{"formula": "Ruddlesden-Popper Sr5Hf4O13", "case": "stress-free, space group Cmc21", "xc": "r²SCAN+rVV10", "remark": "not checked against measurements", "effective CN of Hf atoms": 6, "largest Hf displacement magnitude u_max from ideal positions [angstrom]": 0.10, "largest O displacement magnitude u_max from ideal positions [angstrom]": 0.43}
{"formula": "non-polar orthorhombic (Pbcn) HfO2 with N on 3.12% of the anion sites and compensating vacancies on 1.56% of the O sites", "case": "clamped to the polar phase's (001) plane at -2% biaxial strain, in its own lowest orientation, Hf32O61N2 cell", "xc": "r²SCAN+rVV10", "average effective coordination number of Hf": 5.7, "average bond length of Hf [angstrom]": 2.073, "average effective coordination number of O": 2.9, "average bond length of O [angstrom]": 2.076, "average effective coordination number of N": 2.8, "average bond length of N [angstrom]": 2.012}
{"formula": "zinc blende Al0.75Sc0.25N with Mg on 8.33% of the cation sites and Hf on 8.33% of the cation sites", "case": "stress-free, one quasi-random Al28Sc12Hf4Mg4N48 cell", "xc": "r²SCAN+rVV10", "average effective coordination number of Hf": 3.9, "average bond length of Hf [angstrom]": 2.039, "average effective coordination number of N": 3.8, "average bond length of N [angstrom]": 1.963}
{"formula": "antipolar o-phase (Pbca) of Hf0.5Zr0.5O2 in which N replaces 3.12% of the host anions and charge-balancing vacancies take up 1.56% of the O sublattice", "case": "clamped to the polar phase's (111) plane at 0% biaxial strain, in its own lowest orientation, one quasi-random Hf16Zr16O61N2 cell", "xc": "r²SCAN+rVV10", "average effective coordination number of Hf": 6.7, "average bond length of Hf [angstrom]": 2.135, "average effective coordination number of Zr": 6.8, "average bond length of Zr [angstrom]": 2.151, "average effective coordination number of O": 3.4, "average bond length of O [angstrom]": 2.142}